First-principles data

Formula & Space group & Case & Theory & Remark & Highest optical phonon frequency at Γ [cm⁻¹] \\
\hline
Mg2Sc2Pt3 & R-3m & - & PBEsol & without LO-TO splitting & 303 \\
Na2VI3F & Immm & - & r2SCAN & without LO-TO splitting & 414 \\
LaPtGa & P6_3/mmc & - & SevenNet-l3i5 (machine-learned potential) & without LO-TO splitting & 171 \\
ilmenite-type zinc metasilicate & - & - & PBEsol & without LO-TO splitting & 767 \\
Ta2CoAl3 & R-3m & - & PBEsol & without LO-TO splitting & 552 \\
K3RbAg2Bi2 & Pm & - & PET-OMat-S+D3(BJ) (machine-learned potential) & without LO-TO splitting & 164 \\
WMoSe4 & Cm & at a pressure of 6 GPa & PET-OMAD-S+D3(BJ) (machine-learned potential) & without LO-TO splitting & 356 \\
V2Al3 & C2/m & -1% strain applied along the [001] axis & r2SCAN & without LO-TO splitting & 381 \\
LaRu2SiAs & I4mm & - & PET-MAD-S 1.6 (machine-learned potential) & without LO-TO splitting & 328 \\
ZnBeSe2 & I-42d & +4.5% [110]/[001] shear strain & r2SCAN & without LO-TO splitting & 519 \\
KCuO & I4/mmm & -1.5% (001) biaxial strain & r2SCAN & without LO-TO splitting & 622 \\
dizirconium carbide & P-3m1 & in the unit cell of Nb2C & SevenNet-l3i5 (machine-learned potential) & without LO-TO splitting & 673 \\
Ba2CrVSO5 & I4mm & on the lattice of Ba2CrNbSO5 & r2SCAN & without LO-TO splitting & 608 \\
LaCuAl3 & I4mm & - & HSE06 & without LO-TO splitting & 323 \\
Ru2Co3Ag & P4/mmm & - & r2SCAN & without LO-TO splitting & 248 \\
Cd4SeTe3 & Pm & - & r2SCAN & without LO-TO splitting & 171 \\
Ga3B3As4Sb2 & P3m1 & - & PET-OMat-S (machine-learned potential) & without LO-TO splitting & 597 \\
Pb5SeTe4 & R3m & - & PBEsol & without LO-TO splitting & 149 \\
Hf2SiO & P6_3/mmc & - & HSE06 & without LO-TO splitting & 464 \\
BiGaF6 & R-3 & +1% (11-20) biaxial strain & PET-OMAD-S (machine-learned potential) & without LO-TO splitting & 576 \\
CsNa2BiBr6 & R3 & +1.2% (0001) biaxial strain & r2SCAN & without LO-TO splitting & 166 \\
GaAlN2 & Pmm2 & - & PBEsol & without LO-TO splitting & 770 \\
BaIr2Cu & R3m & -3.6% biaxial strain in the (0001) plane & r2SCAN & without LO-TO splitting & 241 \\
BeZn2CdSeTe3 & Pm & at a pressure of 4 GPa & r2SCAN & without LO-TO splitting & 496 \\